compound	space group	case	functional	remark	surface energy [J/m2]
(11-20) rhombohedral Ge4C surface	R-3m	3.7 Å thick	r²SCAN	-	0.6
YCuSTe	P21/c	(100) surface, 12.4 Å film	MACE-MPA-0 (machine-learned potential)	-	0.6
TaNiGa	P-6m2	(11-20) surface, 4.1 Å film	optPBE-vdW	doubtful: it includes the strain energy of another functional's geometry	1.8
(10-11) trigonal Nd2O2S surface	P-3m1	9.0 Å thick	GGA-PBEsol	-	1.3
(110) tetragonal AlMg2Ca3 surface	P4/mmm	8.1 Å thick	PET-MAD-S 1.6 (machine-learned potential)	-	0.7
(110) tetragonal ordered Ga0.5Al0.5Bi surface	I-42d	9.0 Å thick	GGA-PBEsol	-	0.4
(110) tetragonal Zn5PdPt4 surface	P4/mmm	4.0 Å thick	GGA-PBEsol	-	1.8
(010) monoclinic Rb2HOCl surface	P21/m	4.4 Å thick	GGA-PBEsol	-	0.2